r2SCAN+rVV10 run on clean monoclinic HfO₂(001) surface, F atom (bonded to Mo, and to 2 Hf of the surface) of intact adsorbed MoF6, areal coverage of 0.95 per square nanometer (remark: the surface is metastable, as it has a lower form; partly dissociated, with a bond stretched by over 18%; at best metastable, as a reacted form is lower; a bond of the surface opens) finished: bond length d(F-Mo) = 2.21 Å, shortest F–Hf bond length to the surface = 2.23 Å, d_max(F–Hf) to the surface = 2.49 Å, height h above the top non-H atom of the adsorbate-free slab = 0.5 Å